{"formula": "Ag2CdSiTe3S", "sg": "Cm", "xc": "HSEsol", "E_form [eV atom⁻¹]": -0.30}
{"formula": "TbNiIn2", "sg": "Cmcm", "case": "(041) surface plane, non-spin-polarized", "xc": "r2SCAN+rVV10", "work function Φ [eV]": 3.86}